{"compound": "Sn(NH3)IF", "space_group": "P1", "method": "HSE06", "calculated least direct gap [eV]": 3.89}
{"compound": "HfOSe", "space_group": "P213", "method": "r²SCAN+rVV10", "calculated least direct gap [eV]": 3.48}
{"compound": "cinnabar-type HgSe", "method": "HSEsol", "calculated least direct gap [eV]": 1.43, "calculated band gap with spin-orbit coupling [eV]": 1.31, "density [g/cm³]": 9.00, "energy above competing phases [meV/atom]": 36, "measured": "HgSe (F-43m): band gap 0.0 eV (zero-gap material); HgSe (sphalerite, F-43m): density 8.25 g/cm³"}
{"compound": "NaTaWSi4O14", "space_group": "Pc", "method": "HSE06", "calculated least direct gap [eV]": 4.43}
{"compound": "BaWO4", "space_group": "P21/c", "method": "HSE06", "calculated least direct gap [eV]": 5.26}
{"compound": "Tl2GeTe3", "space_group": "Pnma", "method": "HSE06", "calculated least direct gap [eV]": 1.00}
{"compound": "ZnHgCuAgI6", "space_group": "C2, no. 5", "method": "r²SCAN+rVV10", "calculated least direct gap [eV]": 1.27}
{"compound": "LaScSiO", "space_group": "P4/nmm", "method": "HSE06", "calculated least direct gap [eV]": 0.89}